{"formula": "silver(I) perrhenate", "sg": "I41cd, no. 110", "measured": "AgReO4 (I41/a): bulk modulus = 31 GPa", "xc": "MACE-MPA-0+D3(BJ) (machine-learned potential)", "bulk elastic modulus [GPa]": 32}
{"formula": "Fe5Mn2Pd", "sg": "Imm2, no. 44", "xc": "MACE-MPA-0 (machine-learned potential)", "remark": "not the ground state", "Hill-averaged shear modulus G_H [GPa]": 60.99, "Hill Young's modulus E_H [GPa]": 157.8, "Poisson's ratio from the Hill-averaged bulk and shear moduli": 0.294, "isotropic aggregate V_P [km s⁻¹]": 4.881, "aggregate shear-wave velocity V_S [km s⁻¹]": 2.639, "elastic-constant Debye temperature T_D [K]": 385.7}